| compound | symmetry | method | remark | top optical phonon [cm⁻¹] |
|---|---|---|---|---|
| Rb2ScAgCl6 | Fm-3m | r2SCAN | without LO-TO splitting | 310 |